Crystal	Case	Functional	Remark	¹¹¹Cd isotropic hyperfine coupling constant [MHz]	¹¹¹Cd dipolar hyperfine constant A_dip (A∥ = A_iso + 2A_dip) [MHz]
GaN	Cd_Ga–S_N pair, charge +1, spin 1/2, about C1 symmetry, nucleus: Cd with 3 N at 2.10 to 2.21 Å and 1 S at 2.40 Å, part of the defect, 2.21 Å from the atom with the most spin	hybrid DFT (HSE06)	the isotropic part lacks core polarization	446	-46.7